Simulation summary

- initially clean Si(100)-p(2×2) (asymmetric dimers) with 5.1 HF/nm² added, recoil ejection of H from the surface, T = 0 K, cell area A = 1.18 nm², outward recoil ⊥ surface, outermost H bound to 1 surface Si: r2SCAN (remark: this method missed its lab check on differences between elements' cohesive energies) frozen-atom removal energy (to take neutral H far away with every atom frozen) 3.51 eV